Simulation summary

1. wurtzite aluminum nitride, zirconium incorporated on the aluminum sublattice, charge +1, no free-carrier scattering, 1e20 defects/cm³, averaged over directions: PBEsol (partly with r2SCAN force constants) + T-matrix and Boltzmann transport (remark: the same calculation in r2SCAN missed its lab check on dopants that give free carriers; the defect's scattering is probably a little low) phonon thermal conductivity at 200 K 178 W m-1 K-1, phonon thermal conductivity at 400 K 102 W m-1 K-1, phonon thermal conductivity at 600 K 73.2 W m-1 K-1
2. CdSnO3 with the perovskite structure, stress-free, space group Pnma, pseudocubic axes a ≤ b ≤ c, single domain at 0 K and fixed strain: r2SCAN+rVV10 with PBEsol's Born charges and ε∞ (remark: not checked against measurements) differential permittivity along c averaged over fields from −1 to +1 MV/cm 43.3, field-induced polarization at 1 MV/cm along the c axis 3.74 μC/cm2, energy-storage density W at E = 1 MV/cm (E ∥ c) 1.81 J/cm³
3. bixbyite In2O3 [Ia-3], Zn on In's site next to interstitial H, charge +1, spin 1/2, on the In site with 6 O at a mean 2.19 Å, about C1 symmetry: DD-PBE0 on HSE06 geometries net unpaired spin on all hydrogen atoms combined 0.00 electrons, net unpaired spin on all indium atoms combined -0.02 electrons, net unpaired spin on all oxygen atoms combined 1.02 electrons, net unpaired spin on all zinc atoms combined 0.00 electrons
4. AlMe3 adsorbed on TiN(111), with a full layer of O in the places of the next N, and H on one O in three, coverage 1.08 per nm², intact: r2SCAN+rVV10 (remark: not checked against measurements; an idealized termination; counts from the monomer, though the vapour can be largely dimers) ΔE_ads (negative means binding) -1.70 eV
5. cation-codoped polar orthorhombic Hf0.5Zr0.5O2 containing Y (6.25% of cation sites) and Ta (6.25% of cation sites), stress-free, one quasi-random Hf14Zr14Y2Ta2O64 cell, single domain, axis 1 the long one and 3 along the polarization as counted from fluorite: r2SCAN+rVV10 (remark: not checked against measurements) piezoelectric strain constant d33 -2.5 pm/V, piezoelectric strain constant d31 -2.8 pm/V, piezoelectric strain constant d32 -2.3 pm/V, piezoelectric strain constant d15 -2.6 pm/V, piezoelectric strain constant d24 7.8 pm/V, piezoelectric strain coefficient d33,f of a laterally clamped film, along c -4.12 pm/V
6. the aqueous cleavage of the Si-Cl bond of SiH(SiH3)2-Cl (a cluster model of silicon after a halogen's etch) by water, 3 further explicit waters, in pure water, an alternative to the lowest path found, direct path with no adduct: DLPNO-CCSD(T)/CBS//B3LYP-D4 plus ωB97M-V/SMD solvation (remark: this method missed its lab check) overall free-energy barrier ΔG‡ (25 °C, largest climb from the reactants or any earlier minimum) 47.8 kJ mol⁻¹
7. reaction Ti(N(CH3)2)2Cl* + AlH(CH3)2Cl* → Ti(N(CH3)2)2(CH3)Cl* + AlH(CH3)Cl* on Al-terminated Al3Ti(110): optB88-vdW//rev-vdW-DF2 (remark: the same calculation in rev-vdW-DF2 missed its lab check) activation barrier from reactants adsorbed at infinite separation 0.89 eV
8. non-crystalline Al2O3 with 7.2 surface OH groups per square nanometer, tetrakis(dimethylamido)molybdenum adsorbed on a full inhibitor layer of acetylacetone (enol) (bound by Hacac + OH* → C5H7O2* + H2O; 3.6 per nm²), less one molecule per cell,, 1.11 nm² cell: transition-state theory on HSE06-D3(BJ)//r2SCAN+rVV10 (remark: not checked against measurements; one patch of a glass that a learned potential made; the slab has a lower form; with estimated vibrations) kB T² d ln k_des/dT for molecular desorption at 250 °C 0.68 eV, log10 of the first-order rate constant for molecular desorption in s⁻¹ at 150 °C 10.6, log10 of the first-order rate constant for molecular desorption in s⁻¹ at 250 °C 12.1
9. layer of Br atoms adsorbed on Sc/Si-terminated ScSi(010) (lattice constants c < a < b), 1.16 nm² cell: harmonic free energies on rev-vdW-DF2 (remark: not checked against measurements; rough, and ignores reactions) equilibrium surface coverage at 200 °C under 10 Pa of Br2 6.9 per nm², equilibrium surface coverage at 300 °C under 10 Pa of Br2 6.9 per nm², equilibrium surface coverage at 400 °C under 10 Pa of Br2 6.9 per nm²
10. alpha-germanium selenide [Pnma], nitrogen incorporated on the selenium sublattice, in the growth that favours it most, with chemical potentials relative to the elements of -1.03 eV for N and -0.45 eV for Se: r2SCAN+rVV10 with HSE06 band edges (remark: not converged with the cell's size; not checked against measurements) formation energy E_f of the defect with charge 0 for a Fermi level at the top of the valence band 2.41 eV
11. one additional C atom incorporated in an amorphous WSi2 matrix, in one cell, at the most stable site, with nearby atoms Si 1.89, Si 1.91, Si 1.91, W 2.14, W 2.15 Å away, without zero-point energy: r²SCAN (remark: not checked against measurements; a cell of the glass isn't fully settled; a learned potential made the glass) solution energy at the most stable site (per atom, from diamond) 0.02 eV
12. tetragonal P42/nmc HfO2 with Mg substituting 3.12% of the cation sites and charge-compensating vacancies on 1.56% of the O sites, clamped to the polar phase's (001) plane at -2% biaxial strain, in its own lowest orientation, one quasi-random Hf31MgO63 cell: r2SCAN+rVV10 effective coordination number (ECN) of Mg 5.0, average bond length lav of Mg 2.071 angstrom, effective coordination number (ECN) of Hf 6.5, average bond length lav of Hf 2.123 angstrom, effective coordination number (ECN) of O 3.3, average bond length lav of O 2.122 angstrom